HISS predicts that Co substituting for Li in ilmenite-type LiNbO3 (R-3) (12.5% Co) has a calculated E_gap (HOMO-LUMO) of 2.001 eV, a total magnetization of the cell of 2 μB and a largest atomic spin magnetic moment of 2.705 μB.
HSE06 predicts that a neutral N vacancy in Sc8C3N (R-3m) (48-atom cell) has a density of states N(E) averaged over approximately E_F ± 0.4 eV of 0.380 states/eV per atom.
r2SCAN+D3(BJ)-ATM gives the O(i)^{0} defect in Ga3In4BP8 (P2, monoclinic) (32-atom supercell, elemental reference states) a formation energy E_f of -2.20 eV.
HSEsol+SOC predicts that Al5Ni2Pt2Ru(110) surface (P4mm, tetragonal) (6.4 Å thin film) has a calculated band gap E_g of 0.00 eV.
r²SCAN gives a neutral Ge interstitial in Sn3Ge7Si6 (R3m) (48-atom cell, from the pure elements) (remark: doubtful) a formation energy E_f of 3.20 eV.
SevenNet-l3i5 (machine-learned potential) predicts that BiInO2 (R-3m, rhombohedral) has a ΔE_f of -1.15 eV atom⁻¹.
GGA-PBEsol gives PtV2Ta (Ama2, orthorhombic) a mean bond length at the Ta site for 14-fold coordination of 2.858 Å.
LDA predicts that the V(Al)^{0} defect (site 2 of 2) in Al2GaInP4 (R3m, rhombohedral) (32-atom host supercell) (remark: doubtful) has a calculated largest spacing between adjacent energy levels near the Fermi level of 0.812 eV.
r²SCAN predicts that the V(Sc)^{0} defect in Ni4PdSc (F-43m, cubic) (24-atom host supercell) has a mean outward NN displacement Δr around the defect of -0.021 Å and a largest displacement of a host atom of 0.021 Å.
HSE06 predicts that a neutral Zr vacancy in a sheet of ZrSHBr (48-atom cell) (remark: doubtful) has an EA of 4.67 eV.
HSE06 gives the (101) surface of MgSc3Au2 (P4/mmm) (13.0 Å film) a density of states N(E) averaged over approximately E_F ± 0.2 eV of 0.676 states/eV per atom.
HSEsol gives the (110) surface of OsAl (Pm-3m) (12.7 Å film) a calculated band gap E_g of 0.00 eV. Experiment gives bulk OsAl (Pm-3m) a band gap of 0 eV (a metal, no gap).
HSE06 gives the (001) surface of BaAgI3 (C2/m) (20.3 Å film) an ionization energy of 5.93 eV.
EAM (force field) gives the (001) surface of Ni4Al (Imma) (11.9 Å film) a γ_surf of 1.86 J m⁻².
HSE06 gives S substituting for Cl (next to 1 Mn) in Fr2MnCl4 (I4/mmm) (1 in 16) a calculated largest spacing between adjacent energy levels near the Fermi level of 2.710 eV, a calculated E_gap (HOMO-LUMO) of 1.309 eV, a total magnetization of the cell of 1 μB and a largest atomic spin magnetic moment of 4.598 μB.
HSE06 predicts that delta-AlLiO2 has a calculated largest spacing between adjacent energy levels near the Fermi level of 8.139 eV and a calculated E_gap (HOMO-LUMO) of 8.139 eV.
r²SCAN predicts that the (100) surface of VFePtPd (I-4m2) (5.6 Å film) (remark: doubtful) has a total magnetic moment per atom of 1.20 μB per atom.
HSE06+BSE predicts that a two-dimensional (2D) nanosheet of Zr2HfS6 (R-3, rhombohedral) (1 ML) has a binding energy of the lowest zero-momentum exciton of 0.759 eV and a spectral position of the lowest-energy bright exciton of 1.983 eV.
vdW-DF2 gives the Zr(Ti) defect (14-fold site) in SnTi2 (P63/mmc, hexagonal) (1-in-24 replacement) (remark: doubtful: it includes the strain energy of another functional's geometry) a ΔE_sub of -0.22 eV.
r2SCAN+D3(BJ) gives RhRu5(10-10) surface (R32, rhombohedral) (4.0 Å thin film) a density of states N(E) averaged over approximately E_F ± 0.2 eV of 1.469 states/eV per atom.
r2SCAN+rVV10 predicts that the Ni(Co) defect (next to 8 Co and 4 Pt) in PdPt2Co5 (I4/mmm, tetragonal) (1-in-20 replacement) has a density of states N(E) averaged over approximately E_F ± 0.4 eV of 0.855 states/eV per atom, a spin polarization P close to the Fermi level of -68.85 %, a total magnetization of the cell of 43.44 μB and a largest atomic spin magnetic moment of 2.135 μB.
HSE06 predicts that a neutral Sn vacancy (site 2 of 8) in Sn8Si7C (P1) (32-atom cell, from the pure elements) (remark: doubtful: it includes the strain energy of another functional's geometry) has a formation energy E_f of 1.99 eV.
vdW-DF3-opt1 gives the Hf(Ti) defect (6-fold site) in Nb3Ti3Si4 (Amm2, orthorhombic) (1-in-9 replacement) (remark: doubtful: it includes the strain energy of another functional's geometry) a ΔE_sub of 0.07 eV.
HSE03 predicts that BaSrTe2 (R-3m) has a calculated lowest direct bandgap of 2.759 eV.